{"compound": "rhombohedral bismuth", "system": "(0001) plane strained biaxially by -1%", "method": "PET-OMat-S (machine-learned potential)", "lowest zone-centre optic mode frequency (negative when imaginary) [1/cm]": 80.13}
{"compound": "MgSiN2 (magnesium silicon nitride)", "space_group": "P3m1, no. 156", "method": "DFT-PBE", "lowest zone-centre optic mode frequency (negative when imaginary) [1/cm]": 207.7}
{"compound": "GeMoP2F4", "space_group": "Amm2, no. 38", "method": "PET-MAD-S 1.6+D3(BJ) (machine-learned potential)", "lowest zone-centre optic mode frequency (negative when imaginary) [1/cm]": -88.12}
{"compound": "Ti2BiKSe6", "space_group": "P4/mmm, no. 123", "method": "MACE-MPA-0 (machine-learned potential)", "lowest zone-centre optic mode frequency (negative when imaginary) [1/cm]": -66.99}
{"compound": "Cr4TaC5", "space_group": "R-3m, no. 166", "method": "PET-OMat-S (machine-learned potential)", "lowest zone-centre optic mode frequency (negative when imaginary) [1/cm]": 55.76}
{"compound": "half-Heusler yttrium palladium bismuthide", "method": "DFT-PBE", "lowest zone-centre optic mode frequency (negative when imaginary) [1/cm]": 120.9}
{"compound": "In2CdLi", "space_group": "F-43m, no. 216", "method": "PET-MAD-S 1.6 (machine-learned potential)", "lowest zone-centre optic mode frequency (negative when imaginary) [1/cm]": 73.32}
{"compound": "WTi", "space_group": "Cmmm, no. 65", "system": "(001) plane strained biaxially by -3%", "method": "DFT-PBEsol", "lowest zone-centre optic mode frequency (negative when imaginary) [1/cm]": 151.1}
{"compound": "ZnSnSb2", "space_group": "I-42d", "system": "+1.6% uniaxial strain along [001]", "method": "BLYP+D3", "remark": "doubtful: the differences between the cells may be largely numerical noise or rounding", "lowest zone-centre optic mode frequency (negative when imaginary) [1/cm]": 45.72}
{"compound": "CuPt-ordered In0.5Ga0.5Sb", "system": "(0001) plane strained biaxially by -2%", "method": "DFT (LDA)", "lowest zone-centre optic mode frequency (negative when imaginary) [1/cm]": 34.34}
{"compound": "AlIn6P4As3", "space_group": "R3m, no. 160", "method": "GFN1-xTB (tight binding)", "lowest zone-centre optic mode frequency (negative when imaginary) [1/cm]": 14.35}
{"compound": "AlB2N3", "space_group": "Cm, no. 8", "system": "+2% strain applied along the [001] axis", "method": "DFT-PBE", "lowest zone-centre optic mode frequency (negative when imaginary) [1/cm]": 160.5, "mean clamped-ion dielectric constant": 4.837}
{"compound": "ordered Ga0.5Al1.5BP3", "space_group": "P31m, no. 157", "method": "PET-OMat-S (machine-learned potential)", "lowest zone-centre optic mode frequency (negative when imaginary) [1/cm]": 110.8}
{"compound": "VZr2HfN4", "space_group": "P4mm, no. 99", "method": "MACE-MPA-0 (machine-learned potential)", "lowest zone-centre optic mode frequency (negative when imaginary) [1/cm]": 91.00}
{"compound": "InCuAg", "space_group": "Imma, no. 74", "method": "MACE-MPA-0 (machine-learned potential)", "lowest zone-centre optic mode frequency (negative when imaginary) [1/cm]": -39.17}
{"compound": "ordered KI0.5Br0.5", "space_group": "P4/mmm, no. 123", "method": "LAK", "lowest zone-centre optic mode frequency (negative when imaginary) [1/cm]": 27.69}